DFT results

Crystal, Case, Theory, Remark, Isotropic ¹⁷⁷Hf hyperfine coupling a [MHz], Axial ¹⁷⁷Hf hyperfine coupling b (A∥ = a + 2b) [MHz]
ferroelectric orthorhombic HfO2, "N_O-C_O pair, charge 0, spin 1/2, on the O site with 4 Hf at a mean 2.18 Å and the O site with 4 Hf at a mean 2.18 Å, about C1 symmetry, nucleus: Hf with 6 O at 2.02 to 2.25 Å and 1 N at 2.53 Å, 3.6 Å from the atom with the most spin", r²SCAN on HSE06 geometries, the electron may be partly the host's own; the isotropic part lacks core polarization, 30.6, 2.59